Calculated properties

SnGeBi$_4$Te$_8$, 2D form by GGA-PBE -> average nearest-neighbour interatomic distance 3.049 Å, separation of the outermost nuclei along the surface normal 11.52 Å, unit-cell edge length a 4.388 Å, b-axis length 7.606 Å, average Bi-site bond length (6 nearest neighbors) 3.181 Å
W$_2$Se$_3$Te [P-3m1], applied [1-100]–[11-20] shear of +3.6% by rVV10 -> average nearest-neighbour interatomic distance 2.597 Å, shortest bond length from Se to its first coordination sphere 2.566 Å, d$_{max}$ from Se to its first coordination shell 2.600 Å
Ge$_2$SbGaTe$_5$ [P3m1], -1.5% (0001) biaxial strain, out-of-plane dimension fixed by rev-vdW-DF2 -> average nearest-neighbour interatomic distance 2.906 Å, shortest bond length from Te to its first coordination sphere 2.769 Å, d$_{max}$ from Te to its first coordination shell 3.165 Å
orthorhombic SiS$_2$ [Ibam], uniaxial strain ∥ [010]: -2.25%, transverse dimensions constant by PBE+D3(BJ) -> average nearest-neighbour interatomic distance 2.139 Å, shortest bond length from Si to its first coordination sphere 2.139 Å, d$_{max}$ from Si to its first coordination shell 2.139 Å
CaLaScO$_4$ [I4mm], lattice fixed to that of CaLaInO$_4$ by GGA-PBE -> average nearest-neighbour interatomic distance 2.145 Å, average Sc-site bond length (6 nearest neighbors) 2.111 Å
Pb$_2$HfTiO$_6$ [Fm-3m], uniaxial strain ∥ [110]: +2.4%, transverse dimensions constant by r²SCAN -> average nearest-neighbour interatomic distance 2.139 Å, shortest bond length from Pb to its first coordination sphere 2.742 Å, d$_{max}$ from Pb to its first coordination shell 2.988 Å
Ga$_3$AsSb$_2$ [Imm2], lattice fixed to that of In$_3$AsSb$_2$ by GGA-PBEsol -> average nearest-neighbour interatomic distance 2.687 Å, average Ga-site bond length (4 nearest neighbors) 2.754 Å
ZrRuN$_2$ [R-3m], applied [0001]–[1-100] shear of +2.4% by GGA-PBEsol -> average nearest-neighbour interatomic distance 2.153 Å, shortest bond length from Ru to its first coordination sphere 2.129 Å, d$_{max}$ from Ru to its first coordination shell 2.159 Å
Mg$_4$I$_5$Br$_3$, 2D form, +1.5% in-plane biaxial strain by GGA-PBE -> average nearest-neighbour interatomic distance 2.826 Å, separation of the outermost nuclei along the surface normal 3.426 Å, shortest bond length from Mg to its first coordination sphere 2.732 Å, d$_{max}$ from Mg to its first coordination shell 2.956 Å
HgZnSnS$_4$ [I-4], uniaxial strain ∥ [110]: -4.5%, transverse dimensions constant by GGA-PBEsol -> average nearest-neighbour interatomic distance 2.357 Å, shortest bond length from Sn to its first coordination sphere 2.411 Å, d$_{max}$ from Sn to its first coordination shell 2.413 Å
ScAl$_3$O$_6$ [Cm], lattice fixed to that of GaAl$_3$O$_6$ by GGA-PBEsol -> average nearest-neighbour interatomic distance 1.864 Å, average Sc-site bond length (5 nearest neighbors) 1.938 Å
SnHfSiO$_6$ [P1], lattice fixed to that of GeHfSiO$_6$ by GGA-PBEsol -> average nearest-neighbour interatomic distance 1.760 Å, average Sn-site bond length (4 nearest neighbors) 1.944 Å
Ru$_3$Co [Pmm2], lattice fixed to that of Ru$_3$Rh by r²SCAN -> average nearest-neighbour interatomic distance 2.635 Å, average Co-site bond length (12 nearest neighbors) 2.671 Å
cubic WO$_3$, +1.5% (001) biaxial strain, out-of-plane dimension fixed by GGA-PBEsol -> average nearest-neighbour interatomic distance 1.912 Å, shortest bond length from O to its first coordination sphere 1.898 Å, d$_{max}$ from O to its first coordination shell 1.926 Å
In$_3$Ga$_3$P$_5$As [P3m1], applied [1-100]–[0001] shear of +3% by GGA-PBE -> average nearest-neighbour interatomic distance 2.459 Å, shortest bond length from In to its first coordination sphere 2.528 Å, d$_{max}$ from In to its first coordination shell 2.649 Å
Zr$_3$C [P6$_3$22], lattice fixed to that of Zr$_3$O by GGA-PBE -> average nearest-neighbour interatomic distance 2.269 Å, average C-site bond length (6 nearest neighbors) 2.269 Å
TaN [P-6m2], lattice fixed to that of WN by GGA-PBE -> average nearest-neighbour interatomic distance 2.205 Å, average Ta-site bond length (6 nearest neighbors) 2.205 Å
Ag$_3$Co [Imm2], lattice fixed to that of Ru$_3$Co by GGA-PBEsol -> average nearest-neighbour interatomic distance 2.528 Å, average Ag-site bond length (12 nearest neighbors) 2.617 Å
VPt2Se4Te2 [P-3m1], +2% biaxial strain in the (0001) plane, other dimensions held by PBE+D3(BJ) -> average nearest-neighbour interatomic distance 2.603 Å, shortest bond length from Te to its first coordination sphere 2.635 Å, d$_{max}$ from Te to its first coordination shell 2.635 Å
InFeO$_3$ [Pm-3m], lattice fixed to that of LaFeO$_3$ by GGA-PBEsol -> average nearest-neighbour interatomic distance 2.061 Å, average In-site bond length (12 nearest neighbors) 2.692 Å
Fe$_3$CoMnNi [P4mm], applied [001]–[110] shear of +3.6% by LDA -> average nearest-neighbour interatomic distance 2.364 Å, shortest bond length from Ni to its first coordination sphere 2.394 Å, d$_{max}$ from Ni to its first coordination shell 2.505 Å
Hf$_3$TaS$_6$Se$_2$, 2D form, +1.5% in-plane biaxial strain by GGA-PBEsol -> average nearest-neighbour interatomic distance 2.528 Å, separation of the outermost nuclei along the surface normal 3.228 Å, shortest bond length from S to its first coordination sphere 2.464 Å, d$_{max}$ from S to its first coordination shell 2.555 Å
RuFe5Pt2 [Cmmm], +1.5% shear strain between [100] and [010] by GGA-PBE -> average nearest-neighbour interatomic distance 2.623 Å, shortest bond length from Pt to its first coordination sphere 2.620 Å, d$_{max}$ from Pt to its first coordination shell 2.697 Å
GeHfO$_3$ [Pm-3m], lattice fixed to that of GeTiO$_3$ by GGA-PBEsol -> average nearest-neighbour interatomic distance 2.079 Å, average Hf-site bond length (6 nearest neighbors) 1.920 Å